DFT results

1. trigonal SrZnAsO [P-3m1]: r2SCAN bandgap temperature coefficient dE_g/dT at 300 K -0.18 meV/K, band gap ZPR -93 meV, ΔEg at 300 K relative to the static-lattice gap -120 meV, change in band gap from 0 to 300 K -27 meV, ⟨ε∞⟩ 7.00
2. AgAsTeO6 [P-31c]: r2SCAN atomic volume 12.9 Å³/atom